Computed values

bare (001) surface of C54-TiSi$_2$, Si atom (in H7NSi3; bonded to 3 H and N, and to Ti of the surface) of reacted trisilylamine (split into H8NSi3 (on Si and Ti) and H (on Si and Ti)), areal coverage of 0.64 per square nanometer by r2SCAN+rVV10 (remark: the thin slab distorts; the surface is metastable, as it has a lower form; other products may be lower) → shortest Si–H bond length 1.47 angstrom, distance from Si to its farthest bonded H neighbor 1.54 angstrom, bond length d(Si-N) 1.73 angstrom, d(Si–Ti_surf) 2.82 angstrom, height relative to the topmost heavy atom of the surface before adsorption 2.9 angstrom
bare RuAl(110), Si atom (bonded to 3 H and N) of intact adsorbed SiH3(NiPr2), coverage 1.00 per nm² by r2SCAN+rVV10 (remark: at best metastable, as a reacted form is lower) → shortest Si–H bond length 1.48 angstrom, distance from Si to its farthest bonded H neighbor 1.49 angstrom, bond length d(Si-N) 1.73 angstrom, height relative to the topmost heavy atom of the surface before adsorption 4.1 angstrom
HfO$_2$(-111) (monoclinic, clean surface), Si atom (in SiH3; bonded to 3 H, and to O of the surface) of reacted SiH4 (split into SiH3 (on O) and H (on Hf)), areal coverage of 0.76 per square nanometer by r2SCAN+rVV10 (remark: other products may be lower) → shortest Si–H bond length 1.48 angstrom, distance from Si to its farthest bonded H neighbor 1.50 angstrom, d(Si–O_surf) 1.66 angstrom, height relative to the topmost heavy atom of the surface before adsorption 1.6 angstrom
low-cristobalite SiO$_2$ (101) facet terminated by single silanols at 4.9/nm², Si atom (in SiH2; bonded to 2 H, and to O of the surface) of the adsorbed product of the step O-SiH2(NEt2)* + H → O-SiH2* + HNEt2 (earlier: SiH2(NEt2)2 binds at O-H and loses NEt2 as HNEt2), areal coverage of 0.61 per square nanometer by r2SCAN+rVV10 (remark: the product may have lower forms) → shortest Si–H bond length 1.48 angstrom, distance from Si to its farthest bonded H neighbor 1.49 angstrom, d(Si–O_surf) 1.63 angstrom, height relative to the topmost heavy atom of the surface before adsorption 1.4 angstrom
adsorbate-free cubic-phase TaN(100) with structural distortion, Si atom (bonded to 4 H, and to N of the surface) of intact adsorbed SiH4, areal coverage of 0.65 per square nanometer by r2SCAN+rVV10 (remark: the thin slab distorts; the surface is metastable, as it has a lower form; at best metastable, as a reacted form is lower) → shortest Si–H bond length 1.50 angstrom, distance from Si to its farthest bonded H neighbor 1.70 angstrom, d(Si–N_surf) 1.74 angstrom, height relative to the topmost heavy atom of the surface before adsorption 1.2 angstrom
adsorbate-free W(110), Si atom (bonded to 3 H and N, and to 2 W of the surface) of intact adsorbed trisilylamine, areal coverage of 0.88 per square nanometer by r2SCAN+rVV10 (remark: partly dissociated, with a bond stretched by over 18%; at best metastable, as a reacted form is lower) → shortest Si–H bond length 1.48 angstrom, distance from Si to its farthest bonded H neighbor 1.70 angstrom, bond length d(Si-N) 1.83 angstrom, d(Si–W_surf) 2.57 angstrom, height relative to the topmost heavy atom of the surface before adsorption 2.0 angstrom
adsorbate-free Cu(111), Si atom (bonded to 3 H and Cl, and to 2 Cu of the surface) of intact adsorbed SiH3Cl, areal coverage of 1.14 per square nanometer by r2SCAN+rVV10 (remark: at best metastable, as a reacted form is lower) → shortest Si–H bond length 1.48 angstrom, distance from Si to its farthest bonded H neighbor 1.70 angstrom, bond length d(Si-Cl) 2.11 angstrom, shortest Si(adsorbate)–Cu(surface) bond length 2.30 angstrom, maximum Si–Cu bond distance to the substrate 2.31 angstrom, height relative to the topmost heavy atom of the surface before adsorption 2.0 angstrom